Calculated properties

Crystal; Symmetry; Functional; Remark; Formation energy [eV/atom]
Cu₂Pt₃Sr; P6/mmm; HSE06; -; -0.6
Fe₂LaSi; R3̄m; MACE-MPA-0 (machine-learned potential); -; -0.4
RbIBr₂; R3̄m; HSE06; -; -1.1
KH₂SI; Pmma; PET-OMat-S (machine-learned potential); -; -0.7
CaCd3F4Cl4; Pm; r2SCAN+D3(BJ); -; -2.3
AlIn₂Sb₃; Cm; r2SCAN; -; 0.0
InZr₂N; R3m; LAK; doubtful: it includes the strain energy of another functional's geometry; -1.1
NaLiIn2Te4; I-4; PBEsol; -; -0.5
V₃TiC₄; Pm3̄m; PBEsol; -; -0.6
B3P2Bi; P3m1; r2SCAN+SOC; -; 0.2
Cd₆TeS₄Se; Cm; PET-OMAD-S+D3(BJ) (machine-learned potential); -; -0.6
K₂SCl₄IBr; I4; PET-OMAD-S (machine-learned potential); -; -1.0
CuGaSeTe; I212121; r2SCAN; -; -0.4
Li₇Ni; Fm3̄m; LDA; -; 0.1
TaFe4Pd; F-43m; rev-vdW-DF2; -; -0.2
Zr₃SeS₂H₃Cl₃; Cm; rVV10; -; -1.4
AgSr₂Si; Amm2; r2SCAN; -; -0.3
NiTaB; Cmcm; HSE06; doubtful: it includes the strain energy of another functional's geometry; -0.7
Ga₇P₂As₃Sb₂; R3m; r2SCAN; -; -0.4
Pb2HgSeTe2; P1; MACE-MPA-0 (machine-learned potential); -; -0.3
GaIn₂Na₃O₆; C2/m; r2SCAN; -; -1.8
Zn₂Cd₂MgPbSe₆; Cm; r2SCAN+SOC; -; -0.8
ZnSr₂Te₂F₂; P4̄m2; LDA; doubtful: it includes the strain energy of another functional's geometry; -2.4
GaZn₃Mn₄Ge₄; Amm2; LDA; doubtful: it includes the strain energy of another functional's geometry; 0.0
In₄AgCd₃Sr₄; Pm; SevenNet-0 (machine-learned potential); -; -0.4
GaCd₂KSe₄; I4̄; PET-OMat-S (machine-learned potential); -; -0.7
Cd2Zn3Se3Te2; R3m; vdW-DF3-opt2; doubtful: it includes the strain energy of another functional's geometry; -0.5
GaIn₂NAs₂; I4̄m2; PET-MAD-S 1.6 (machine-learned potential); -; -0.2
Al₂V₃Nb₃; I4mm; r2SCAN+rVV10; -; -0.1
CoTaNb; Imma; HSE06; doubtful: a missing or small moment may come from starting with too little spin, or none; 0.2
SrBa₂SiCl₂; Immm; r2SCAN; doubtful: it includes the strain energy of another functional's geometry; -1.7
GaAu₂Sb; R3m; MACE-MPA-0 (machine-learned potential); -; -0.1